DFT results

[r²SCAN] Fe6Ge5 (C2/m, no. 12), (111) surface plane: surface energy = 1.12 J/m2
[r²SCAN] ZrTi2 (P6/mmm), (11-21) surface: surface energy = 1.99 J/m2
[r²SCAN] BeGeSbP (Cc, no. 9), (110) surface plane (remark: may be polar): surface energy = 0.89 J/m2
[r2SCAN+rVV10] Rb2Sb4S7 (P21/c), (100) surface: surface energy = 0.28 J/m2
[r²SCAN] AlYGe (Cmcm, no. 63), (130) surface plane: surface energy = 0.98 J/m2
[r2SCAN+rVV10] Ba5YO6 (C2/m), (131) surface: surface energy = 0.53 J/m2
[r²SCAN] Al16Pt3Sc4 (P4/mmm, no. 123), (110) surface plane: surface energy = 1.41 J/m2
[r²SCAN] Ti3SiN (Cmcm, no. 63), (011) surface plane: surface energy = 2.40 J/m2
[r²SCAN] MgCu2GeSe4 (I-42m, no. 121), (001) surface plane (remark: may be polar): surface energy = 0.97 J/m2
[r2SCAN+rVV10] InPtGe (F-43m, no. 216), (331) surface plane: surface energy = 1.13 J/m2
[r²SCAN] In3Ho (Pm-3m, no. 221), (211) surface plane: surface energy = 0.85 J/m2
[r2SCAN+U] Mg2MnP2O8 (P21/c, no. 14), (11-3) surface plane (remark: perhaps lowered by a distortion): surface energy = 0.81 J/m2